DFT results

At the MS-B86bl level, IrTiGe (Pnma) (remark: doubtful: it includes the strain energy of another functional's geometry) shows a formation energy of -0.79 eV per atom. According to PET-OMat-S+D3(BJ) (machine-learned potential), a neutral cadmium-site vacancy (site 1 of 2) in ordered Mg0.5Cd0.5S (R3m) (32-atom supercell, elemental reference states) has a formation energy of 3.95 eV.